thermal ALD of NiSi on Ni/Si-terminated NiSi(111) from Ni(iPr-dad)2, then Si2H6 (doses: 10 Pa for 2 s then 100 Pa for 10 s, with 5 s purges, iPr-dad: 1,4-diisopropyl-1,4-diazabutadiene) was studied in a mean-field microkinetic model on r2SCAN+rVV10//rev-vdW-DF2 (worse than guessing on published processes) (remark: this model missed its lab check; growth from the precursor alone may be false; the model has no sink for the precursor's carbon, so any that stays limits growth; no growth of NiSi, with solid Si3N4 favoured; that may be false, as this functional puts deposition too far uphill), where its net Ni atom uptake per ALD cycle at 100 °C equals 0.00 atoms/nm², its net Si atom uptake per ALD cycle at 100 °C equals 0.00 atoms/nm², its net Ni atom uptake per ALD cycle at 200 °C equals 0.00 atoms/nm², its net Si atom uptake per ALD cycle at 200 °C equals 0.00 atoms/nm², its net Ni atom uptake per ALD cycle at 300 °C equals 0.00 atoms/nm² and its net Si atom uptake per ALD cycle at 300 °C equals 0.00 atoms/nm².